DFT results

With r2SCAN shifted to the HSE06 gap with spin–orbit coupling, we obtain for hexagonal WTeSe in P-6m2 a refractive index extrapolated to infinite wavelength of 3.71, a high-frequency relative permittivity of 13.8, a RI at 589 nm of 4.24, a birefringence Δn at long wavelengths of 0.774, a birefringence at a wavelength of 589 nm of 0.914 and a lowest photon energy with direct absorption coefficient α_dir ≥ 1 μm⁻¹ of 1.31 eV.